With rev-vdW-DF2, we obtain for Ta incorporated on the Mo sublattice in ordered W₀.₅Mo₀.₅Te₂ in P6̄m2 (1 in 4) a substitutional energy of -0.1 eV.